{"formula": "Sr4Au3Sb", "sg": "I4/mmm", "xc": "PBEsol", "lowest optical phonon at the zone centre (negative if imaginary) [cm⁻¹]": 36.01}
{"formula": "IrCu4Ag", "sg": "P3m1", "case": "under uniaxial strain of +1% in the [11-20] direction", "xc": "HISS", "theoretical band gap [eV]": 0.00}
{"formula": "TaNb4Mo5", "sg": "P4/mmm", "xc": "r²SCAN+rVV10", "remark": "doubtful: it includes the strain energy of another functional's geometry", "energy of formation [eV per atom]": -0.12}
{"formula": "Ba2MnMoO6", "sg": "P4/mmm", "xc": "HSE06", "net moment [μB per atom]": 0.43}
{"formula": "Ba4SrCaN2Bi2", "sg": "Cmmm", "xc": "SevenNet-0 (machine-learned potential)", "shear modulus (Hill average) [GPa]": 19.57, "Young's modulus (Hill average) [GPa]": 50.69, "Poisson's ratio (Hill average)": 0.295, "longitudinal speed of sound in a polycrystal [km/s]": 3.440, "transverse speed of sound in a polycrystal [km/s]": 1.855, "elastic Debye temperature [K]": 192.6}
{"formula": "VNbTiRu3", "sg": "P4mm", "xc": "PBEsol", "theoretical band gap [eV]": 0.00}
{"formula": "Li3AsO4", "sg": "P-43n", "case": "under biaxial strain of -3% in the (001) plane", "xc": "PET-OMAD-S (machine-learned potential)", "volume [Å³ per atom]": 9.9}
{"formula": "ZrTiSi4", "sg": "P-1", "case": "+4.5% shear strain between [100] and [010]", "xc": "HSE06", "density of states within about 0.4 eV of the Fermi level [states/eV per atom]": 0.232}
{"formula": "NbMnRuGa", "sg": "F-43m", "case": "under biaxial strain of -1.5% in the (001) plane", "xc": "MACE-MPA-0 (machine-learned potential)", "energy relative to the unstrained cell [meV/atom]": 6.300, "mean in-plane stress, positive in tension [GPa]": -4.569}
{"formula": "C11H20N2Te3", "sg": "P1", "xc": "rVV10", "volume [Å³ per atom]": 11.7}
{"formula": "PAs3Te6", "sg": "P21/m", "xc": "HSEsol", "theoretical smallest direct gap [eV]": 0.480}
{"formula": "SiSSe", "sg": "P21/c", "xc": "rev-vdW-DF2", "volume [Å³ per atom]": 24.8}
{"formula": "Ru4CoNi3", "sg": "Imm2", "case": "at 10 GPa", "xc": "r2SCAN", "net moment [μB per atom]": 0.18}
{"formula": "V2CrMn", "sg": "Fm-3m", "xc": "RPA@PBEsol", "remark": "doubtful: it includes the strain energy of another functional's geometry", "energy of formation [eV per atom]": -0.20}
{"formula": "Ca2SnPbAsP", "sg": "P4mm", "case": "under biaxial strain of +2% in the (001) plane", "xc": "SCAN+rVV10", "density of states within about 0.2 eV of the Fermi level [states/eV per atom]": 0.246}
{"formula": "K2CdGeSe3S", "sg": "Cmc21", "xc": "revTPSS", "theoretical band gap [eV]": 2.18}